WPI (P-6m2), at the lattice parameters of WPBr; PBE+D3(BJ); average nearest-neighbor distance 2.593 Å; mean distance between the iodine site and the 3 closest atoms 2.766 Å
Al3Ga3N4As2 (Amm2), on the lattice of Al3Ga3N4P2; PBE+D3(BJ); average nearest-neighbor distance 2.006 Å; mean distance between the arsenic site and the 5 closest atoms 2.487 Å
InGa5N6 (R3), +1.6% biaxial strain in the (11-20) plane, other dimensions held; GGA-PBE; average nearest-neighbor distance 2.001 Å; minimum first-shell coordination distance d_min of In 2.162 Å; maximum distance from In to its first-shell neighbors 2.170 Å
IrCo4Ni2 (Cm), under +1.8% shear between [100] and [010]; DFT-LDA; average nearest-neighbor distance 2.410 Å; minimum first-shell coordination distance d_min of Ir 2.477 Å; maximum distance from Ir to its first-shell neighbors 2.537 Å